Simulation summary

At the HSE06 level, a (100)-oriented slab of Pd4Au5 (t_film ≈ 8 Å, surface ∥ parent {110}_cubic, outermost Au → Zn) shows a vacuum work function of 4.64 eV.

At the HSE06 level, a (110) slab of Ti2VSn in No. 123 (4.7 Å thick layer) (remark: doubtful) shows a vacuum work function of 4.41 eV.

At the HSE06 level, the (100) surface of LaPdGeP in P4/nmm (12.5 Å film) shows a vacuum work function of 3.71 eV.

According to r2SCAN, a (001) slab of RuPS in No. 14 (8.1 Å thick layer) has a vacuum work function of 4.97 eV.

At the r2SCAN level, a (110) slab of In2PSb in No. 38 (6.4 Å thick layer) shows a vacuum work function of 4.34 eV.

At the MS-B86bl level, a (0001) slab of Mg6Rh2Pd in No. 164 (16.9 Å thick layer) shows a vacuum work function of 3.10 eV.

According to LDA, the (101) surface of Sr3Co2O4Cl2 in I4/mmm (11.4 Å film) has a vacuum work function of 4.04 eV.

At the HSE06 level, a (001) slab of filled β-Mn-type Mo3Pd2N (6.8 Å thick layer) shows a vacuum work function of 4.30 eV.

At the HSE06 level, a (100) slab of Zr2Co2Au in No. 127 (6.9 Å thick layer) shows a vacuum work function of 3.53 eV.

According to r2SCAN, a (010)-oriented slab of Co2Ge3 (≈10 Å thick, Ge → Al substitution at the outermost Ge sites) has a vacuum work function of 4.55 eV.

According to r2SCAN, a (010) slab of MgRhSi2 in No. 63 (17.9 Å thick layer) has a vacuum work function of 3.54 eV.

According to r2SCAN+rVV10, a (110) slab of La5NS4 in No. 139 (8.6 Å thick layer) has a vacuum work function of 2.05 eV.

According to r2SCAN, a (0001) slab of La2Pd6B in No. 166 (20.5 Å thick layer) has a vacuum work function of 3.79 eV.

According to PBEsol, the (11-20) surface of Pt2PdNi3 in P3m1 (8.0 Å film) has a vacuum work function of 4.99 eV.

According to HSE06, a (001) slab of RhNi4Cu4 in No. 139 (7.0 Å thick layer) (remark: doubtful) has a vacuum work function of 4.23 eV.

According to r2SCAN, a (100) slab of La4SSe5 in No. 71 (6.5 Å thick layer) has a vacuum work function of 4.07 eV.

At the optPBE-vdW level, a (001)-oriented slab of Pd2Au5Ag2 (thickness ≈ 8 Å, indices referred to the ordered cell, Hg substituted for the outermost Au) shows a vacuum work function of 4.67 eV.

According to r2SCAN, a (010)-oriented slab of Pt5In (t_film ≈ 8 Å, surface ∥ parent {110}_cubic, outermost Pt → Rh) (remark: doubtful) has a vacuum work function of 4.36 eV.

At the r2SCAN+rVV10 level, the (11-20) surface of Ti4C2GeSn in P-6m2 (7.8 Å film) shows a vacuum work function of 3.69 eV.

At the PBEsol level, a (110) slab of CaRhP in No. 109 (10.2 Å thick layer) shows a vacuum work function of 3.81 eV.

According to BEEF-vdW, a (001) slab of Hf5NbRu6 in No. 71 (20.3 Å thick layer) has a vacuum work function of 4.39 eV.

At the r2SCAN level, a (110) slab of HfZrBi in No. 107 (7.9 Å thick layer) shows a vacuum work function of 3.76 eV.

At the HSEsol level, a (100) slab of Au3Al2 in No. 62 (11.9 Å thick layer) shows a vacuum work function of 4.45 eV.

At the HSE12s level, the (101) surface of Ta5Ga3 in I4/mcm (11.3 Å film) shows a vacuum work function of 4.29 eV.